Simulation summary

| Compound | Space group | Functional | Remark | Energy of mixing ΔE_mix (reference states: Ni₃C and Fe₃C, both in space group R3̄c) [meV/atom] |
|---|---|---|---|---|
| iron nickel carbide (FeNi₂C) | #9 | GGA-PBE | doubtful: it includes the strain energy of another functional's geometry | 19.61 |